Calculated properties

Within PET-OMat-S+D3(BJ) (machine-learned potential), cubic boron arsenide (shear strain of +5.4% between the [110] and [001] directions) is found to have an elastic strain energy of 17.49 meV/atom and a shear stress of 7.649 GPa.
Within SOGGA11-X, tetragonal BaPdTe (space group I4₁md, #109) is found to have a theoretical minimum direct band gap of 2.539 eV.